Computed values

1. freestanding (101)-oriented nonpolar Pbcn ZrO2 thin film with a thickness of 8 cation layers, indexed on a 5.0 × 5.6 × 5.2 Å cell, with 2 H2O taken up on each face per 41 Å² cell: LDA on r2SCAN+rVV10 geometries (remark: not checked against measurements; the Pbcn crystal isn't quite a minimum; it may have no barrier to the lower form; only metastable) energy relative to the bulk monoclinic (P21/c) phase and free H2O at 0 K 218.8 meV per cation
2. a free-standing (110) film of 8 cation layers cut from polar orthorhombic (Pca21) Hf0.5Zr0.5O2, polar axis c, Hf and Zr in alternate planes, with 1 H2O taken up on each face per 37 Å² cell: PBEsol on r2SCAN+rVV10 geometries (remark: not checked against measurements) energy relative to the bulk monoclinic (P21/c) phase and free H2O at 0 K 265.6 meV per cation, energy of the crystal that it was cut from relative to the bulk monoclinic (P21/c) phase 55.8 meV per cation
3. a free-standing (010) film of 6 cation layers cut from monoclinic (P21/c) HfO2, with 1 H2O taken up on each face per 26 Å² cell: r2SCAN on r2SCAN+rVV10 geometries (remark: not checked against measurements) energy relative to the bulk monoclinic (P21/c) phase and free H2O at 0 K 187.8 meV per cation